Computed values

crystal  symmetry  case  method  remark  highest-frequency Γ mode without LO–TO splitting [cm^-1]
GaCoNa2O4  C2/m  uniaxial [010] strain of +1.6%  PET-OMat-S+D3(BJ) (machine-learned potential)  without LO-TO splitting  558
fluorite-type CoSi2  Fm-3m  +2% uniaxial strain along [111]  LDA  without LO-TO splitting  348
NiPtGe  Pm  -  SevenNet-0 (machine-learned potential)  without LO-TO splitting  273
Si3GeSn2  I-4m2  at 2 GPa  SevenNet-l3i5 (machine-learned potential)  without LO-TO splitting  342
CuLi2As  Fm-3m  constrained to the Li2NaAs lattice  PW91  without LO-TO splitting  275
VScH2  Pmmm  -  GGA-PBE  without LO-TO splitting  1437
Sb2Se2Te  R-3m  -  PET-OMAD-S+D3(BJ) (machine-learned potential)  without LO-TO splitting  186
alpha-Mg3Bi2  P-3m1  -  PET-MAD-S 1.6 (machine-learned potential)  without LO-TO splitting  230